In experiments on AuBr (phase not stated), the density is 7.9 g/cm³. Within r2SCAN+D4, AuBr (P42/ncm) is found to have a calculated density of 8.24 g/cm³ and an energy relative to competing phases of -4 meV atom⁻¹. Within r²SCAN, K2PtZn (P-3m1) is found to have a magnetic moment of 0.00 Bohr magnetons per atom. Within GGA-PBE, hexagonal BaAuAs (P6$_3$/mmc, hexagonal) is found to have a calculated density of 8.06 g/cm³, an energy relative to competing phases of -151 meV atom⁻¹, a cohesive energy (E$_{coh}$) of 3.59 eV atom⁻¹ and a D(E$_F$) of 0.054 per eV per atom. Within r²SCAN, tetragonal Sc$_2$RuCd (P4/mmm, tetragonal) is found to have a theoretical electronic band gap of 0.00 eV. trigonal HfCoAs$_2$ (P-3m1, trigonal) was studied in r²SCAN, where its r²SCAN-calculated μ_0M_s equals 0.20 T. Within r2SCAN+U, orthorhombic MnSnCl$_4$ (Fdd2, orthorhombic) is found to have an atomic volume of 26.6 Å³/atom. orthorhombic GdFeC$_2$ (Amm2, orthorhombic) was studied in r2SCAN+rVV10, where its calculated density equals 7.84 g/cm³, its energy relative to competing phases equals 10 meV atom⁻¹, its cohesive energy (E$_{coh}$) equals 6.41 eV atom⁻¹ and its D(E$_F$) equals 0.34 per eV per atom. Within r²SCAN, KTlF4 (P21/m) is found to have a r2SCAN electronic dielectric constant of 2.84. triclinic Bi$_9$O$_8$Cl$_{11}$ (P-1, triclinic) (non-spin-polarized) was studied in r2SCAN+rVV10, where its shear modulus equals 19 GPa and its elastic modulus (E) equals 48.4 GPa. Within r²SCAN, orthorhombic RbMgAu$_4$ (Cmmm, orthorhombic) is found to have a heat of formation of -0.35 eV atom⁻¹. LiMgVO4 (Cmcm) was studied in r2SCAN+U, where its calculated density equals 3.24 g/cm³ and its energy relative to competing phases equals -4 meV atom⁻¹. In experiments on FePO4 (heterosite, Pnma), the formation enthalpy is -299.6 kcal/mol. Within r2SCAN+U, triclinic FePO$_4$ (P-1, triclinic) is found to have a heat of formation of -2.20 eV atom⁻¹.